r²SCAN+rVV10 gives monoclinic Hf<sub>4</sub>AsTe<sub>5</sub> (C2/m) a calculated band gap including spin-orbit coupling of 0.00 eV. r2SCAN predicts that tetragonal CeGdPt<sub>6</sub> (P4/mmm) has a calculated band gap including spin-orbit coupling of 0.00 eV. r2SCAN gives tetragonal LaAu<sub>2</sub>Ge<sub>2</sub> (I4/mmm) a calculated band gap including spin-orbit coupling of 0.00 eV. r2SCAN gives hexagonal ThBeSn (P6<sub>3</sub>/mmc) a calculated band gap including spin-orbit coupling of 0.00 eV. r2SCAN predicts that orthorhombic SrNiSn<sub>2</sub> (Cmcm) has a calculated band gap including spin-orbit coupling of 0.00 eV. r2SCAN predicts that orthorhombic Y<sub>2</sub>RhPt<sub>5</sub> (Pbam) has a calculated band gap including spin-orbit coupling of 0.00 eV. r2SCAN predicts that U3Si (Pm-3m) has a calculated band gap including spin-orbit coupling of 0.00 eV. As measured, U3Si (phase not stated) has a band gap of 0 eV (metallic, no gap). r2SCAN predicts that monoclinic La<sub>2</sub>WMoC<sub>3</sub> (Cm) has a calculated band gap including spin-orbit coupling of 0.00 eV. r2SCAN gives tetragonal RuPtGa<sub>2</sub> (P4/mmm) a calculated band gap including spin-orbit coupling of 0.00 eV. r2SCAN predicts that CaAgAu2 (Cmcm) has a calculated band gap including spin-orbit coupling of 0.00 eV. r²SCAN+rVV10 predicts that monoclinic Ca<sub>3</sub>Pa<sub>2</sub>PuAs<sub>6</sub> (C2/m) has a calculated band gap including spin-orbit coupling of 0.00 eV. r2SCAN predicts that YAu6In (Pmm2) has a calculated band gap including spin-orbit coupling of 0.00 eV.